Computed values

We ran r2SCAN+rVV10 on orthorhombic LiCaBi (No. 62) and found that its net spin moment is 0.0 Bohr magnetons per atom.
When monoclinic LiAlSi₄O₁₀ (No. 3) is calculated with r²SCAN, the net spin moment is 0.0 Bohr magnetons per atom.
We ran PBE on tetragonal Na₂TiGeO₅ (No. 129) and found that its net spin moment is 0.0 Bohr magnetons per atom.
We ran r2SCAN+U on Rb7Mn2F11 (Cmmm) and found that its net spin moment is 0.0 Bohr magnetons per atom.
When monoclinic Fr₃SnBr₅ (No. 15) is calculated with r2SCAN+rVV10, the net spin moment is 0.0 Bohr magnetons per atom.
We ran r2SCAN+rVV10 on Tl2PbSnS4 (P21) and found that its net spin moment is 0.0 Bohr magnetons per atom.
We ran r2SCAN+rVV10 on tetragonal KCu₄Se₃ (No. 123) and found that its net spin moment is 0.0 Bohr magnetons per atom.
When triclinic CrTaOF₅ (No. 1) is calculated with r2SCAN+U, the net spin moment is 0.0 Bohr magnetons per atom.
We ran r²SCAN on tetragonal KNiAs (No. 129) and found that its net spin moment is 0.0 Bohr magnetons per atom.
We ran r2SCAN+rVV10 on trigonal CrTeBr (No. 156) (remark: the magnetic order is undecided) and found that its net spin moment is 1.0 Bohr magnetons per atom.
When orthorhombic CsLu₃O₅ (No. 47) is calculated with r²SCAN, the net spin moment is 0.0 Bohr magnetons per atom.
When cubic Yb₂Pt (No. 205) is calculated with PBE, the net spin moment is 0.0 Bohr magnetons per atom.
When tetragonal LiNiO₂ (No. 141) is calculated with r2SCAN+U+rVV10, the net spin moment is 0.0 Bohr magnetons per atom.
When orthorhombic MnWBr₅ (No. 20) is calculated with r2SCAN+U+rVV10, the net spin moment is 1.1 Bohr magnetons per atom.
When monoclinic LaBiMn₂O₆ (No. 5) is calculated with r²SCAN, the net spin moment is 0.8 Bohr magnetons per atom.
When trigonal CoF₂ (No. 164) is calculated with r²SCAN, the net spin moment is 0.5 Bohr magnetons per atom.
When cubic URu₃C (No. 221) is calculated with r2SCAN+rVV10, the net spin moment is 0.2 Bohr magnetons per atom.
When cubic Sc₄Rh₇Si₆ (No. 229) is calculated with PBEsol, the net spin moment is 0.0 Bohr magnetons per atom.
We ran PBEsol on CsAgWO4 (I-4) and found that its net spin moment is 0.0 Bohr magnetons per atom.
We ran r²SCAN on monoclinic NaMoNF₃ (No. 9) and found that its net spin moment is 0.0 Bohr magnetons per atom.
When orthorhombic Th₂ZrO₆ (No. 44) is calculated with HSE06, the net spin moment is 0.0 Bohr magnetons per atom.
We ran r²SCAN on K2TcI6 (Fm-3m) and found that its net spin moment is 0.0 Bohr magnetons per atom.
When cubic TaOF₃ (No. 217) is calculated with r2SCAN+D4, the net spin moment is 0.0 Bohr magnetons per atom.
We ran r²SCAN on tetragonal RhSbS₄ (No. 109) and found that its net spin moment is 0.0 Bohr magnetons per atom.
When hexagonal ordered Sr₀.₅Ca₀.₅AuGe (No. 187) is calculated with r²SCAN, the net spin moment is 0.0 Bohr magnetons per atom.
When orthorhombic LuPtSi (No. 62) is calculated with PBE, the net spin moment is 0.0 Bohr magnetons per atom.
We ran r2SCAN+rVV10 on tetragonal BaS·2H₂O (No. 99) and found that its net spin moment is 0.0 Bohr magnetons per atom.
When trigonal VBr₃ (No. 162) is calculated with r2SCAN+rVV10, the net spin moment is 0.0 Bohr magnetons per atom.
We ran r²SCAN on orthorhombic Nb₉Se (No. 63) and found that its net spin moment is 0.0 Bohr magnetons per atom.
We ran r²SCAN on monoclinic AgP₂ (No. 14) and found that its net spin moment is 0.0 Bohr magnetons per atom.
When orthorhombic Pr₂MgO₄ (No. 64) is calculated with r²SCAN (remark: 4f moments left out), the net spin moment is 0.0 Bohr magnetons per atom.
We ran r²SCAN on rhombohedral YThW₂N₆ (No. 155) and found that its net spin moment is 0.0 Bohr magnetons per atom.